Formula; Space group; Method; Localized surface plasmon resonance quality factor −ε1/ε2 at 250 nm; Optical reflectivity at a wavelength of 250 nm [%]; T_vis (daylight, 10 nm thick film) [%]; Variation of reflectance R with polarisation at 250 nm [points]
BiTe; P-3m1; r²SCAN; 1.38; 60; 7; 8
ZnLi₂Ge₃; Pna2₁; r²SCAN; 0.86; 64; 13; 7
SnAlLi; P6₃mc; r²SCAN; 1.70; 73; 9; 3